Crystal & System & Functional & Remark & Result \\
\hline
the transition state for diffusion of H into the ferromagnetic Co(0001) surface & the most weakly bound atom of an adsorbed layer of 14.7 H atoms/nm² (7 per cell), with the others left on the surface, between its most stable site on the surface and that up to 2.15 Å deep & rev-vdW-DF2 & the saddle leads to a state with another adatom moved & vibrational wavenumber of H in the frozen host (lower of two modes normal to the path) 1672 cm⁻¹; frozen-host vibration frequency of the hydrogen atom for the harder of its two modes transverse to the path 1730 cm⁻¹ \\
atomic H on the Si-terminated hexagonal MoSi2(10-11) surface & 1.4 H atoms/nm², most stable site & rev-vdW-DF2 & - & H vib. freq. (fixed host, min. of 3 modes) 544 cm⁻¹; wavenumber ν̃ of the second highest of three localised hydrogen vibrations in a static lattice 921 cm⁻¹; H vibrational frequency (highest of three modes, frozen lattice) 1411 cm⁻¹ \\
additional H atom in a-Ru$_{37}$Ta$_{37}$N$_{26}$ & in one cell, at the most stable site, with nearby atoms Ta 1.88, Ta 2.00, N 2.40 Å away & r²SCAN & a learned potential made the glass & ω$_{min}$ of the three H vibrational modes in the frozen-host approximation 745 cm⁻¹; frozen-host H vibrational frequency ν$_2$ (second of three in ascending order) 1090 cm⁻¹; H vibrational frequency (frozen host, highest of three modes) 1510 cm⁻¹ \\